{"compound": "zircon-type ZrSiO₄", "system": "silver interstitial defect", "method": "DD-RSH-CAM", "remark": "a lower state may be missing; the carriers may be the host's own; a further charge may be stable; this method missed its lab check", "highest stable charge [e]": 3, "lowest stable charge [e]": -1}
{"compound": "galena (PbS)", "system": "arsenic atom occupying a sulfur lattice site", "method": "HSE06 hybrid DFT", "remark": "this method missed its lab check", "highest stable charge [e]": 0.00, "lowest stable charge [e]": -1}
{"compound": "ferroelectric LiTaO₃", "system": "silver interstitial defect", "method": "HSE06 hybrid DFT", "remark": "a lower state may be missing; the carriers may be the host's own; a charge may not be stable; a further charge may be stable; this method missed its lab check", "highest stable charge [e]": 5}
{"compound": "rhombohedral perovskite LaAlO₃", "system": "lead atom occupying an aluminum lattice site", "method": "DD-RSH-CAM", "remark": "this method missed its lab check", "highest stable charge [e]": 1, "lowest stable charge [e]": -1}
{"compound": "luzonite Ga₃AlAs₄", "space_group": "P4̄3m", "system": "manganese interstitial defect, an ordered alloy", "method": "DD-RSH-CAM", "remark": "a lower state may be missing; this method missed its lab check", "highest stable charge [e]": 2, "lowest stable charge [e]": 0.00}
{"compound": "gallium aluminum phosphide (Ga₃AlP₄)", "space_group": "P4̄3m", "system": "iron atom occupying an aluminum lattice site, an ordered alloy", "method": "r2SCAN with HSE06 band edges", "remark": "this method missed its lab check", "highest stable charge [e]": 0.00}
{"compound": "Al₄Sb₃As", "space_group": "P4̄3m", "system": "boron atom occupying an arsenic lattice site, an ordered alloy", "method": "DD-RSH-CAM", "highest stable charge [e]": 0.00, "lowest stable charge [e]": -2}
{"compound": "2H-MoSe₂", "system": "silver atom occupying a molybdenum lattice site", "method": "DD-RSH-CAM", "highest stable charge [e]": 1}
{"compound": "zinc-blende CdTe", "system": "gold interstitial defect", "method": "HSE06 hybrid DFT", "remark": "a lower state may be missing; this method missed its lab check", "highest stable charge [e]": 1, "lowest stable charge [e]": 0.00}
{"compound": "BiSbTe₃", "space_group": "P2/m", "system": "magnesium atom occupying a bismuth lattice site, an ordered alloy", "method": "DD-RSH-CAM", "remark": "this method missed its lab check", "highest stable charge [e]": 0.00, "lowest stable charge [e]": -1}
{"compound": "tetragonal BaTiO3", "space_group": "P4mm", "system": "Na on Ti's site", "method": "r2SCAN with HSE06 band edges", "remark": "the perfect host is probably unstable at 0 K; a further charge may be stable", "highest stable charge [e]": 1, "lowest stable charge [e]": -3}
{"compound": "alpha-As₂Se₃", "system": "potassium atom occupying an arsenic lattice site, on the 4e site with 3 Se neighbours at a mean 2.42 Å", "method": "HSE06 hybrid DFT", "remark": "a further charge may be stable", "highest stable charge [e]": 0.00, "lowest stable charge [e]": -2}
{"compound": "MgZnO2", "space_group": "Pmc21", "system": "Co on Mg's site, an ordered alloy", "method": "HSE06 hybrid DFT", "remark": "this method missed its lab check", "highest stable charge [e]": 1, "lowest stable charge [e]": 0.00}
{"compound": "Al8SbAs7", "space_group": "F-43m", "system": "Ge on Sb's site, an ordered alloy", "method": "HSE06 hybrid DFT", "remark": "not checked against measurements", "highest stable charge [e]": 0.00, "lowest stable charge [e]": -1}
{"compound": "hafnium oxide (HfO₂)", "space_group": "Pca2₁", "system": "cerium atom occupying a hafnium lattice site", "method": "DD-RSH-CAM", "remark": "a further charge may be stable; not checked against measurements", "highest stable charge [e]": 0.00}
{"compound": "magnesium zinc selenide (MgZn₇Se₈)", "space_group": "F4̄3m", "system": "molybdenum atom occupying a zinc lattice site, an ordered alloy, on the 4b site with 4 Se neighbours at a mean 2.47 Å", "method": "DD-RSH-CAM", "highest stable charge [e]": 2, "lowest stable charge [e]": -1}
{"compound": "magnesium zinc selenide (MgZn₃Se₄)", "space_group": "P4̄3m", "system": "hafnium atom occupying a zinc lattice site, an ordered alloy", "method": "HSE06 hybrid DFT", "remark": "a further charge may be stable", "highest stable charge [e]": 2, "lowest stable charge [e]": 0.00}
{"compound": "tungsten oxide (WO₃)", "space_group": "P2₁/c", "system": "rhenium atom occupying a tungsten lattice site", "method": "DD-RSH-CAM", "remark": "a lower state may be missing; a further charge may be stable", "highest stable charge [e]": 1, "lowest stable charge [e]": -1}
{"compound": "Zn₄SeS₃", "space_group": "P4̄3m", "system": "aluminum interstitial defect, an ordered alloy", "method": "HSE06 hybrid DFT", "remark": "a lower state may be missing; a further charge may be stable; this method missed its lab check", "highest stable charge [e]": 3, "lowest stable charge [e]": -1}
{"compound": "Al₂SbAs", "space_group": "P4̄m2", "system": "cobalt interstitial defect, an ordered alloy", "method": "HSE06 hybrid DFT", "remark": "a lower state may be missing; a further charge may be stable; this method missed its lab check", "highest stable charge [e]": 1, "lowest stable charge [e]": 0.00}
{"compound": "indium aluminum phosphide (InAlP₂)", "space_group": "P4̄m2", "system": "ruthenium atom occupying an indium lattice site", "method": "HSE06 hybrid DFT", "highest stable charge [e]": 1}